Simulation summary

Si(111) surface terminated by one H per top-layer Si, after replacement of 7.8 per nm² of the H by Cl, one impact of a neutral 50 eV Ar atom, incident along the normal, on a line that passes 1.72 Å from Cl 2.1 Å above the top and 1.72 Å from Si at the top, slab at 0 K, depths below the host's highest atom, negative above it | r²SCAN molecular dynamics (remark: one trajectory, not a mean) | distance from the projectile to its nearest atom (at 27.2 fs): 2.33 Å | distance from the projectile to its nearest atom (at 31.9 fs): 2.26 Å | distance from the projectile to its nearest atom (at 61.5 fs): 1.49 Å | distance from the projectile to its nearest atom (at 161.5 fs): 2.49 Å | distance from the projectile to its nearest atom (at 368.5 fs): 3.04 Å | distance from the projectile to its nearest atom (at 614.5 fs): 2.68 Å